[r²SCAN] Fe2As in P4/nmm: magnetic moment per atom = 0.0 μB/atom
[r²SCAN] La4GaGe3 in #25: magnetic moment per atom = 0.0 μB/atom